{"compound": "formation of W(OH)2F4 from WOF4 and H2O via gas-phase addition", "method": "ωB97X-D3(BJ)", "W partial charge in the first reactant (Hirshfeld scheme) [e]": 1.01, "H–O bond length (reacting bond, second reactant) [Å]": 0.96, "MBO(H–O) for the reacting bond in the second reactant": 1.00}
{"compound": "formation of W(OH)Cl5 from WOCl4 and HCl via gas-phase addition", "method": "ωB97X-D3(BJ)", "W partial charge in the first reactant (Hirshfeld scheme) [e]": 0.69, "H–Cl bond length (reacting bond, second reactant) [Å]": 1.28, "MBO(H–Cl) for the reacting bond in the second reactant": 0.99}
{"compound": "formation of WH(BH2O)F4 from WOF4 and BH3 via gas-phase addition", "method": "ωB97X-D3(BJ)", "W partial charge in the first reactant (Hirshfeld scheme) [e]": 1.01, "B–H bond length (reacting bond, second reactant) [Å]": 1.20, "MBO(B–H) for the reacting bond in the second reactant": 0.98, "Hirshfeld (stockholder) charge of boron in the second reactant [e]": 0.18}
{"compound": "oxidative addition reaction W(CO)5 + H2O → WH(OH)(CO)5 in the gas phase", "method": "ωB97X-D3(BJ)", "W partial charge in the first reactant (Hirshfeld scheme) [e]": 0.13, "O–H bond length (reacting bond, second reactant) [Å]": 0.96, "MBO(O–H) for the reacting bond in the second reactant": 1.00, "Hirshfeld (stockholder) charge of oxygen in the second reactant [e]": -0.33}
{"compound": "oxidative addition reaction W(CO)5 + SiH2Cl2 → W(SiH2Cl)Cl(CO)5 in the gas phase", "method": "ωB97X-D3(BJ)", "W partial charge in the first reactant (Hirshfeld scheme) [e]": 0.13, "Si–Cl bond length (reacting bond, second reactant) [Å]": 2.04, "MBO(Si–Cl) for the reacting bond in the second reactant": 1.18, "Hirshfeld (stockholder) charge of silicon in the second reactant [e]": 0.35}
{"compound": "oxidative addition reaction W(CO)5 + HCl → WHCl(CO)5 in the gas phase", "method": "ωB97X-D3(BJ)", "W partial charge in the first reactant (Hirshfeld scheme) [e]": 0.13, "Cl–H bond length (reacting bond, second reactant) [Å]": 1.28, "MBO(Cl–H) for the reacting bond in the second reactant": 0.99, "Hirshfeld (stockholder) charge of chlorine in the second reactant [e]": -0.13}